r2SCAN gives hexagonal Ni2P a modulus of elasticity in shear of 42.5 GPa, a Young's modulus of elasticity of 119 GPa, a lateral contraction ratio ν of 0.40, a crystal density of 7.54 g/cm^3, a modulus of hydrostatic compression of 208 GPa and a Ranganathan–Ostoja-Starzewski anisotropy index of 0.24. In experiments on it, the density is 7.33 g/cm³ (300 K).
r2SCAN+rVV10 predicts that Rb4PbGe3Br12 [Im-3m, no. 229] has a formation enthalpy of -1.21 eV atom⁻¹.
r2SCAN predicts that Co8Pd [I4/mmm, no. 139] has a formation enthalpy of 0.04 eV atom⁻¹.
r2SCAN predicts that Zr3NiAu2Al3 [P-62m, no. 189] has an electronic DOS at the Fermi energy of 0.35 per eV per atom.
r2SCAN predicts that TaNiIrZn [I-4m2, no. 119] has a Zn 3d PDOS per atom integrated over occupied states of 9.9 and an E_F-referenced center of mass of the occupied Zn 3d partial DOS of -7.88 eV.
r2SCAN+rVV10 shifted to the HSE06 gap gives PaOSBr [R3m, no. 160] a refractive index extrapolated to infinite wavelength of 2.56, an ε_inf of 6.57, a refractive index at a wavelength of 589 nm of 2.84, a long-wavelength refractive-index anisotropy of 0.217, a birefringence at 589 nm of 0.315 and an Abbe's number of 5.4.
r2SCAN+rVV10 gives Na2Al2TeS3 [C2, no. 5] a formation enthalpy of -1.25 eV atom⁻¹.
r2SCAN+rVV10 predicts that Cs2LiEuBr6 [Fm-3m, no. 225] has a shortest Li–Br distance of 2.69 Å, a shortest Eu–Br distance of 2.83 Å and a shortest Cs–Br distance of 3.90 Å.
r2SCAN+rVV10 predicts that Ba2ScNpSe6 [P2_1/c, no. 14] has a ⟨q_Bader⟩(Ba) of 1.49 e, a ⟨q_Bader⟩(Sc) of 1.80 e, a ⟨q_Bader⟩(Np) of 1.87 e and a ⟨q_Bader⟩(Se) of -1.11 e.
r2SCAN gives K2TiMo3O12 [R-3m, no. 166] an absolute value of eQV_zz/h at the titanium nucleus of 5.20 MHz, a maximum titanium nuclear quadrupole resonance (NQR) frequency of 1.11 MHz, an electric field gradient (EFG) V_zz at molybdenum nuclei of -11.6 ×10²¹ V/m², an EFG asymmetry parameter η at the Mo site of 0.37, an absolute value of eQV_zz/h at the molybdenum nucleus of 6.18 MHz and a maximum molybdenum nuclear quadrupole resonance (NQR) frequency of 1.81 MHz.
r2SCAN gives HfSi [Cmcm, no. 63] an imaginary dielectric function ε_2 (interband only) at 3 eV of 15 and an imaginary dielectric function ε_2 (interband only) at 5 eV of 12.
r2SCAN predicts that Y2MnPt3Ge4 [P-4m2] has an Y 4d partial density of states at the Fermi level per eV per Y atom of 0.35, a Mn 3d partial density of states at the Fermi level per eV per Mn atom of 0.27, a Pt 5d partial density of states at the Fermi level per eV per Pt atom of 0.17, a Ge 4s partial density of states at the Fermi level per eV per Ge atom of 0.033 and a Ge 4p partial density of states at the Fermi level per eV per Ge atom of 0.24.